{"formula": "SrMg2N2", "sg": "P4mm", "case": "-1% uniaxial strain along [100]", "xc": "GW (G0W0@PBE)", "computed VBM–CBM gap [eV]": 1.92}
{"formula": "W2Nb5TiC4", "sg": "Pm, no. 6", "case": "uniaxial [001] strain of +1.6%", "xc": "PET-MAD-S 1.6 (machine-learned potential)", "energy relative to the unstrained structure [meV/atom]": 2.949, "axial stress under uniaxial loading (tensile positive) [GPa]": 4.491}
{"formula": "PdPt3GeSi3", "sg": "Pm, no. 6", "xc": "GGA-PBE", "lattice parameter along the a axis [Å]": 5.680, "length of lattice vector b [Å]": 3.639, "cell length c [Å]": 6.069, "ρ [g/cm^3]": 11.23, "average nearest-neighbour interatomic distance [Å]": 2.455, "interaxial angle β in the conventional cell [degrees]": 90.17}
{"formula": "Ga2PAs", "sg": "Pmn21, no. 31", "xc": "r2SCAN+rVV10", "E_form [eV/atom]": -0.47}